Formula & Symmetry & Functional & Calculated band gap [eV] \\
\hline
ordered Hf0.25Zr0.25Ti0.5Si & Pm & revTPSS & 0.00 \\
Ag2Cu3PdSn2 & Pm & DFT-r2SCAN & 0.00 \\